Calculated properties

r2SCAN+rVV10 run on SrCa8As6 [R-3] finished: rms displacement along one axis at 0 K (Sr) = 0.046 Å, rms displacement along one axis at 0 K (Ca) = 0.055 Å, rms displacement along one axis at 0 K (As) = 0.046 Å
DFT-r2SCAN run on CeHf3O8 [P1] finished: rms displacement along one axis at 0 K (Ce) = 0.029 Å, rms displacement along one axis at 0 K (Hf) = 0.027 Å, rms displacement along one axis at 0 K (O) = 0.054 Å
r2SCAN+U run on orthorhombic Ca1 Na2 O9 P2 V1 [Pnma, No. 62] finished: rms displacement along one axis at 0 K (Na) = 0.065 Å, rms displacement along one axis at 0 K (Ca) = 0.049 Å, rms displacement along one axis at 0 K (V) = 0.039 Å, rms displacement along one axis at 0 K (P) = 0.039 Å, rms displacement along one axis at 0 K (O) = 0.058 Å
DFT-r2SCAN run on trigonal AgZnRhF6 (silver zinc rhodium fluoride) [P-31c, No. 163] finished: rms displacement along one axis at 0 K (Ag) = 0.046 Å, rms displacement along one axis at 0 K (Zn) = 0.047 Å, rms displacement along one axis at 0 K (Rh) = 0.038 Å, rms displacement along one axis at 0 K (F) = 0.066 Å
DFT-r2SCAN run on orthorhombic BiGa2RuO8 (bismuth gallium ruthenium oxide) [Cmmm, No. 65] finished: rms displacement along one axis at 0 K (Bi) = 0.027 Å, rms displacement along one axis at 0 K (Ga) = 0.037 Å, rms displacement along one axis at 0 K (Ru) = 0.028 Å, rms displacement along one axis at 0 K (O) = 0.054 Å
DFT-r2SCAN run on monoclinic Ag3P11 (silver phosphide) [Cm, No. 8] finished: rms displacement along one axis at 0 K (Ag) = 0.047 Å, rms displacement along one axis at 0 K (P) = 0.049 Å
DFT-r2SCAN run on cubic Ru2CrGe (ruthenium chromium germanide) [Fm-3m, No. 225] finished: rms displacement along one axis at 0 K (Ru) = 0.031 Å, rms displacement along one axis at 0 K (Cr) = 0.037 Å, rms displacement along one axis at 0 K (Ge) = 0.036 Å
DFT-r2SCAN run on tetragonal CaGe3 (calcium germanide) [I4/mmm, No. 139] finished: rms displacement along one axis at 0 K (Ca) = 0.055 Å, rms displacement along one axis at 0 K (Ge) = 0.048 Å
r2SCAN+U run on trigonal cobalt antimonate (CoSb2O6) [P-31m, No. 162] finished: rms displacement along one axis at 0 K (Co) = 0.043 Å, rms displacement along one axis at 0 K (Sb) = 0.029 Å, rms displacement along one axis at 0 K (O) = 0.052 Å
DFT-r2SCAN run on half-Heusler hafnium nickel tin finished: rms displacement along one axis at 0 K (Hf) = 0.029 Å, rms displacement along one axis at 0 K (Ni) = 0.038 Å, rms displacement along one axis at 0 K (Sn) = 0.032 Å
DFT-r2SCAN run on tetragonal Sr10MgRu4O20 (strontium magnesium ruthenium oxide) [I4/m, No. 87] finished: rms displacement along one axis at 0 K (Sr) = 0.040 Å, rms displacement along one axis at 0 K (Mg) = 0.047 Å, rms displacement along one axis at 0 K (Ru) = 0.029 Å, rms displacement along one axis at 0 K (O) = 0.060 Å
DFT-r2SCAN run on monoclinic scandium aluminate (ScAlO3) [P2_1/m, No. 11] finished: rms displacement along one axis at 0 K (Sc) = 0.039 Å, rms displacement along one axis at 0 K (Al) = 0.042 Å, rms displacement along one axis at 0 K (O) = 0.053 Å
r2SCAN+rVV10 run on monoclinic Ce1 S1 Se2 [P2_1/m, No. 11] finished: rms displacement along one axis at 0 K (Ce) = 0.036 Å, rms displacement along one axis at 0 K (Se) = 0.049 Å, rms displacement along one axis at 0 K (S) = 0.052 Å
DFT-r2SCAN run on GaAlP2 [R3m] finished: rms displacement along one axis at 0 K (Ga) = 0.042 Å, rms displacement along one axis at 0 K (Al) = 0.051 Å, rms displacement along one axis at 0 K (P) = 0.047 Å
r2SCAN+U run on rhombohedral MgMnF6 (magnesium manganese fluoride) [R-3, No. 148] finished: rms displacement along one axis at 0 K (Mg) = 0.051 Å, rms displacement along one axis at 0 K (Mn) = 0.037 Å, rms displacement along one axis at 0 K (F) = 0.062 Å
r2SCAN+U+rVV10 run on CdCl2-type nickel iodide [R-3m, No. 166] finished: rms displacement along one axis at 0 K (Ni) = 0.049 Å, rms displacement along one axis at 0 K (I) = 0.042 Å
DFT-r2SCAN run on Sc3AlN2 [P63/mmc] finished: rms displacement along one axis at 0 K (Sc) = 0.039 Å, rms displacement along one axis at 0 K (Al) = 0.064 Å, rms displacement along one axis at 0 K (N) = 0.052 Å
DFT-r2SCAN run on α-magnesium hydride finished: rms displacement along one axis at 0 K (Mg) = 0.059 Å, rms displacement along one axis at 0 K (H) = 0.139 Å
r2SCAN+U run on monoclinic CaMoO3 (calcium molybdenum oxide) [P2_1/c, No. 14] finished: rms displacement along one axis at 0 K (Ca) = 0.048 Å, rms displacement along one axis at 0 K (Mo) = 0.030 Å, rms displacement along one axis at 0 K (O) = 0.057 Å
r2SCAN+rVV10 run on hexagonal antiperovskite Ba3SbN [P63/mmc] finished: rms displacement along one axis at 0 K (Ba) = 0.044 Å, rms displacement along one axis at 0 K (Sb) = 0.045 Å, rms displacement along one axis at 0 K (N) = 0.067 Å
DFT-r2SCAN run on Zn3(AsO4)2 [P21/c] finished: rms displacement along one axis at 0 K (Zn) = 0.045 Å, rms displacement along one axis at 0 K (As) = 0.037 Å, rms displacement along one axis at 0 K (O) = 0.061 Å
DFT-r2SCAN run on Mg4B6O12S [I-43m] finished: rms displacement along one axis at 0 K (Mg) = 0.051 Å, rms displacement along one axis at 0 K (B) = 0.049 Å, rms displacement along one axis at 0 K (O) = 0.051 Å, rms displacement along one axis at 0 K (S) = 0.050 Å
DFT-r2SCAN run on cubic spinel CuIn5S8 finished: rms displacement along one axis at 0 K (Cu) = 0.055 Å, rms displacement along one axis at 0 K (In) = 0.041 Å, rms displacement along one axis at 0 K (S) = 0.051 Å
r2SCAN+U run on rhombohedral Sr4Ca3MnO8 (strontium calcium manganese oxide) [R-3m, No. 166] finished: rms displacement along one axis at 0 K (Sr) = 0.038 Å, rms displacement along one axis at 0 K (Ca) = 0.046 Å, rms displacement along one axis at 0 K (Mn) = 0.062 Å, rms displacement along one axis at 0 K (O) = 0.062 Å